Crystal  System  Theory  Remark  Average bond length for the stretching mode [Å]
a-InGaZnO4 surface at a coverage of 6.9 OH/nm²  band of the Ga-O stretch of OH bonded to Ga (the higher in wavenumber of 2 such; one mode per cell) at the reacting site before the step O-H* + Si(OEt)4 → O-Si(OEt)3* + EtOH, 1.2 nm² surface cell  PBEsol  one small patch, and a learned potential made the glass  1.786